Computed values

1. Ga2 In1 Na1 S4 (I4/m): DFT (PBEsol) volume per atom 23.1 A^3/atom
2. Sc2In2YN5 (C2/m): PET-OMat-S (machine-learned potential) volume per atom 12.8 A^3/atom
3. B2 Cu1 Ti2 (Cmmm): PET-OMAD-S (machine-learned potential) volume per atom 10.6 A^3/atom
4. Br6 Cs1 Hg1 La1 (P312), at 1 GPa: DFT (LDA) volume per atom 35.5 A^3/atom